Computed values

According to TASK on r2SCAN+rVV10 geometries, a shorted capacitor of polar (Pca21) Hf0.5Zr0.5O2 (001) between Ta-ended TaN(111) electrodes (8 cation planes thick, ordered alloy, rock-salt TaN strained to fit the film, abrupt single-domain model, polarization counted from cubic fluorite, with 1/2 O added and 1/2 H added for each outermost cation at its top interface, polarized away from the top interface) (remark: not checked against measurements; an electrode reconstructed) has an out-of-plane electric field in the film (negative if it opposes the polarization) of 9.5 MV/cm. According to rev-vdW-DF2, the transfer of one hydrogen atom from SiH2I2* to the surface, leaving SiHI2*, on Ni/Si-terminated NiSi(111) at an initial coverage of 7.8 Ni* per nm² (A = 1.16 nm²) (remark: this method missed its lab check on clean surfaces' barriers; the surface itself rearranges; an adsorbate has partly split; an adsorbed state may be short-lived; it may split as it lands; the path may rise further; only an estimate, as no saddle converged; further bonds break past the saddle; the top lies below the separated reactants or products) has an activation barrier from the adsorbed reactant of 0.01 eV. At the optB88-vdW//rev-vdW-DF2 level, H2O adsorbed on Ir(211) precovered with 1.6 acac per nm² (1.82 nm² cell, acac: acetylacetonate) (remark: the same calculation in rev-vdW-DF2 missed its lab check on clean surfaces; the layer rearranges into a lower form than its reference; the search may have missed a lower arrangement of the layer; the clean surface's cell may differ in width) shows a change in adsorption energy from the clean surface (positive if weaker) of -0.13 eV. At the HSE06 on r2SCAN geometries level, an O atom (bonded to 1 Ga and 3 Zn; 3.44 Å from the defect) at interstitial H (charge +1; as a hydroxyl; nearest metals Zn at 2.4 Å, Zn at 2.4 Å, Zn at 2.6 Å, Ga at 2.7 Å and Zn at 2.7 Å) in amorphous Ga-Zn-O with Ga:Zn = 1:1 (remark: such values missed their lab check; a learned potential made the glass; includes a lasting rearrangement of the glass) shows a quadrupole coupling C_Q of ¹⁷O of 0.95 MHz. According to LAK on r2SCAN geometries, a Ga atom (bonded to 4 O; 3.98 Å from the defect) at an O vacancy (charge +2; the missing O was bonded to 1 Ga and 2 Zn; nearest metals Zn at 1.7 Å, Ga at 2.6 Å, Zn at 3.1 Å, Zn at 3.2 Å and Ga at 3.3 Å) in amorphous Ga-Zn-O with Ga:Zn = 1:2 (remark: such values missed their lab check; a learned potential made the glass) has a quadrupole coupling C_Q of ⁷¹Ga of 13.6 MHz. According to ωB97X-D3(BJ), gaseous Sc(HCOO)CpCl has a dipole moment of 3.24 D. At the optB86b-vdW on r2SCAN geometries level, Al vacancy hopping in Al (aluminum) (space group Fm-3m, cubic) (diffusion of a constituent element) shows an activation energy of diffusion with equilibrium vacancies of 1.09 eV. According to HSE06 on r2SCAN geometries, a Ga atom (bonded to 4 O; 3.72 Å from the defect) at an O vacancy (charge +2; the missing O was bonded to 1 In, 1 Ga and 2 Zn; nearest metals Ga at 1.9 Å, Zn at 2.3 Å, Zn at 2.3 Å, In at 2.8 Å and Zn at 3.4 Å) in amorphous In-Ga-Zn-O (In:Ga:Zn = 1:3:2) (remark: such values missed their lab check; a learned potential made the glass) has a quadrupole coupling C_Q of ⁷¹Ga of 7.0 MHz. At the r2SCAN+rVV10 level, hydroxylated monoclinic ZrO2(001) with 7.5 μ-OH per nm², after adsorbing 1.9 HCl/nm² (cell area 1.07 nm²) shows a mean Bader charge before the modification (surface O bonded to 1 H of the added atoms) of -1.25 e, a mean Bader charge after the modification (surface O bonded to 1 H of the added atoms) of -1.29 e, a mean length of the intact back bonds to Zr before the modification (surface O bonded to 1 H of the added atoms) of 1.991 Å and a mean length of the intact back bonds to Zr after the modification (surface O bonded to 1 H of the added atoms) of 2.149 Å. At the rev-vdW-DF2 level, an ordered monolayer of the carboxylic acid C13H10O2 (R-COOH → RCOO* + ½ H2, R = biphenyl-4-yl) on bare Pt(111) (4.28 molecules per nm², 2 per cell) (remark: this kind of calculation missed its lab check) shows a monolayer thickness (from the uncoated surface's top atom to the molecules', not counting H) of 11.3 Å. At the LAK on r2SCAN geometries level, an O atom (bonded to 3 In at 2.07 to 2.20 Å) in amorphous In-Zn-O with In:Zn = 5:1 (pristine, quenched model 6) (remark: such values missed their lab check; a learned potential made the glass) shows a quadrupole coupling C_Q of ¹⁷O of 2.10 MHz. At the rev-vdW-DF2 level, the band of the Si-O stretch of O bonded to Hf and Si (one mode per cell) at the reacting site after the step O-H* + HfCp2Me2 → O-Hf(C5H5)2Me* + CH4 on α-cristobalite SiO2(101) with 4.9 single silanols per nm² (1.6 nm² cell) (remark: such values missed their lab check in r2SCAN+rVV10; the product may have lower forms) shows a harmonic wavenumber of 1013 cm-1. At the DD-r2SCAN level, substitutional Ba on the Hf site complexed with substitutional Nb on the Hf site in m-hafnium oxide (most stable geometry for each charge state) (remark: the supercell may bias an open shell's anisotropy; not checked against measurements) shows a lowest principal value of the elastic dipole (positive if it expands the crystal) (charge -2, Fermi level at the valence band top) of 14.6 eV, a middle principal value of the elastic dipole (positive if it expands the crystal) (charge -2, Fermi level at the valence band top) of 24.9 eV and a highest principal value of the elastic dipole (positive if it expands the crystal) (charge -2, Fermi level at the valence band top) of 35.9 eV. According to rev-vdW-DF2, the reaction SiH2Cl2* → SiHCl2* + H* on Si-terminated CoSi2(111) precovered with 3.4 (EtCp) per nm² (1.49 nm² cell) (remark: this method missed its lab check on clean surfaces' barriers; the layer has a lower arrangement that the search missed; the barrier may be too high, as the path starts above the reactants' lowest state; DFT didn't follow the whole path) has an activation barrier from the adsorbed reactant of 1.01 eV and an energy of the transition state relative to the gas-phase reactant of 0.62 eV. At the r2SCAN with semicore states level, an O atom (bonded to 3 In and 1 Ga at 1.83 to 2.30 Å) in amorphous In-Ga-O with In:Ga = 3:1 (pristine, quenched model 6) (remark: such values missed their lab check; a learned potential made the glass) shows a quadrupole coupling C_Q of ¹⁷O of -2.67 MHz. According to r²SCAN, an O atom (neighbours Ga at 1.84 Å (which has 4 O), Zn at 1.94 Å (4 O), Zn at 2.20 Å (5 O), Zn at 2.40 Å (5 O); 3.26 Å from the defect) at an O vacancy (charge +2; the missing O was bonded to 2 In and 2 Zn; nearest metals Zn at 2.4 Å, In at 2.6 Å, Zn at 2.6 Å, In at 2.7 Å and In at 3.3 Å) in amorphous In-Ga-Zn-O (In:Ga:Zn = 5:1:3) (remark: such values missed their lab check; a learned potential made the glass; includes a lasting rearrangement of the glass) has a quadrupole coupling C_Q of ¹⁷O of 3.07 MHz and a field-gradient asymmetry η of 0.68.